orthorhombic CaCd2SSe2 (Cmc2_1) by the study of doping limits (r2SCAN+rVV10, against HSE06's band edges) → n-type doping limit below the conduction band minimum 0.09 eV, p-type doping limit above the VBM 0.31 eV, doping limit (lesser of n-type and p-type) 0.09 eV
Cu2SiTe3 (Cc) by the study of doping limits (r2SCAN, against HSE06's band edges) → n-type doping limit below the conduction band minimum 0.51 eV, p-type doping limit above the VBM -0.70 eV
trigonal Bi2Sr2Te5 (P-3m1) by the study of doping limits (r2SCAN+rVV10, against HSE06's band edges) → n-type doping limit below the conduction band minimum 0.21 eV, p-type doping limit above the VBM 0.25 eV
Y6MgSi2S14 (P3) by the study of doping limits (r2SCAN, against HSE06's band edges) → n-type doping limit below the conduction band minimum 0.84 eV, p-type doping limit above the VBM 0.85 eV
tetragonal AgAsIn2Te2 (I-4m2) by the study of doping limits (r2SCAN+rVV10, against HSE06's band edges) → n-type doping limit below the conduction band minimum -0.147 eV, p-type doping limit above the VBM 0.02 eV
TlY(BO3)2 (R-3) by the study of doping limits (r2SCAN, against HSE06's band edges) → n-type doping limit below the conduction band minimum 0.79 eV
rhombohedral ordered GeTe0.5Se0.5 (R3m) by the study of doping limits (r2SCAN+rVV10, against HSE06's band edges) → n-type doping limit below the conduction band minimum 0.58 eV, p-type doping limit above the VBM -0.48 eV
tetragonal BeCu2SnTe4 (I-4) by the study of doping limits (r2SCAN, against HSE06's band edges) → n-type doping limit below the conduction band minimum 0.279 eV, p-type doping limit above the VBM -0.15 eV
orthorhombic ordered Hg0.25Zn0.75O (Pmn2_1) by the study of doping limits (r2SCAN, against HSE06's band edges) → n-type doping limit below the conduction band minimum -1.29 eV, p-type doping limit above the VBM 0.23 eV
zircon-type AsO4Tm by the study of doping limits (r2SCAN, against HSE06's band edges) → n-type doping limit below the conduction band minimum 0.53 eV, p-type doping limit above the VBM 1.04 eV
monoclinic Cd2O5Se (C2/c) by the study of doping limits (r2SCAN, against HSE06's band edges) → n-type doping limit below the conduction band minimum -0.73 eV, p-type doping limit above the VBM 1.32 eV, doping limit (lesser of n-type and p-type) -0.73 eV
tetragonal AgAlCd2Te4 (I-42m) by the study of doping limits (r2SCAN, against HSE06's band edges) → n-type doping limit below the conduction band minimum 0.48 eV, p-type doping limit above the VBM 0.34 eV, doping limit (lesser of n-type and p-type) 0.34 eV
tetragonal CdMgTe4Zn2 (I-42m) by the study of doping limits (r2SCAN, against HSE06's band edges) → n-type doping limit below the conduction band minimum 0.109 eV, p-type doping limit above the VBM -0.18 eV
monoclinic Ag2GeHgS2Se2 (C2) by the study of doping limits (r2SCAN+rVV10, against HSE06's band edges) → n-type doping limit below the conduction band minimum 0.12 eV, p-type doping limit above the VBM 0.36 eV
orthorhombic BiInSe3 (Cmc2_1) by the study of doping limits (r2SCAN+rVV10, against HSE06's band edges) → n-type doping limit below the conduction band minimum 0.06 eV
tetragonal AuInSe2 (I-42m) by the study of doping limits (r2SCAN, against HSE06's band edges) → n-type doping limit below the conduction band minimum 0.42 eV, p-type doping limit above the VBM 0.32 eV, higher of the two doping limits, each measured into the gap from its band edge 0.42 eV
monoclinic CdCu2SSe3Sn (Cm) by the study of doping limits (r2SCAN, against HSE06's band edges) → n-type doping limit below the conduction band minimum 0.053 eV, p-type doping limit above the VBM 0.13 eV
orthorhombic BiCa2O6V (Cmc2_1) by the study of doping limits (r2SCAN, against HSE06's band edges) → n-type doping limit below the conduction band minimum 0.94 eV, p-type doping limit above the VBM 0.63 eV
tetragonal As4Be2GeSi (I-4) by the study of doping limits (r2SCAN, against HSE06's band edges) → n-type doping limit below the conduction band minimum -0.02 eV, p-type doping limit above the VBM -0.40 eV, doping limit (lesser of n-type and p-type) -0.40 eV
rhombohedral In2MgSe4 (R-3m) by the study of doping limits (r2SCAN+rVV10, against HSE06's band edges) → n-type doping limit below the conduction band minimum -0.387 eV, p-type doping limit above the VBM 0.88 eV
CuAlTe2 (I-42d) by the study of doping limits (r2SCAN, against HSE06's band edges) → n-type doping limit below the conduction band minimum 1.30 eV, p-type doping limit above the VBM -0.30 eV
orthorhombic CdHg2S2Se (Cmc2_1) by the study of doping limits (r2SCAN+rVV10, against HSE06's band edges) → n-type doping limit below the conduction band minimum -0.66 eV, p-type doping limit above the VBM 0.09 eV
rhombohedral Al2Mg3Se6 (R3) by the study of doping limits (r2SCAN+rVV10, against HSE06's band edges) → n-type doping limit below the conduction band minimum 0.85 eV, p-type doping limit above the VBM 0.92 eV
orthorhombic InS3Sm (Pmc2_1) by the study of doping limits (r2SCAN, against HSE06's band edges) → n-type doping limit below the conduction band minimum -0.02 eV, p-type doping limit above the VBM 0.13 eV